DFT results

Task: estimate the r2SCAN meta-GGA result for orthorhombic CaAl₄O₇ (calcium dialuminate) (Pmn2₁) (remark: has imaginary modes).
Answer: most imaginary phonon frequency -55 cm-1, phonon cutoff frequency 979 cm-1 and highest longitudinal-optic mode frequency at the Brillouin zone centre 979 cm-1

Q: What does r²SCAN+U give for Sr3Fe2TeO9 (P-3m1) (remark: has imaginary modes)?
A: The most imaginary phonon frequency is -112 cm-1 and the phonon cutoff frequency is 786 cm-1.

Task: estimate the r²SCAN+rVV10 result for monoclinic Y₄Te₃S₄ (C2/m) (remark: has imaginary modes).
Answer: most imaginary phonon frequency -8 cm-1, phonon cutoff frequency 331 cm-1 and highest longitudinal-optic mode frequency at the Brillouin zone centre 328 cm-1

Q: What does r²SCAN+U give for monoclinic TiSc₂MnO₆ (P2₁/c) (remark: has imaginary modes)?
A: The most imaginary phonon frequency is -78 cm-1, the phonon cutoff frequency is 736 cm-1 and the highest longitudinal-optic mode frequency at the Brillouin zone centre is 735 cm-1.